According to HSE06 ΔSCF on r2SCAN+rVV10 geometries, a C atom (bonded to H, 2 C and Mg; one of 6 alike) of intact adsorbed MgCp2 on a-SiO2 with OH coverage of 4.1 nm⁻² (coverage 0.69 × 10¹⁴ cm⁻²) (remark: its lab check passed, but had no case like this; one small patch, and a learned potential made the glass; the surface is metastable, as it has a lower form; partly dissociated, with a bond stretched by over 18%) has a core-level C 1s binding energy (from the vacuum level of the adsorbate-free surface, calibrated to one measured line) of 288.85 eV.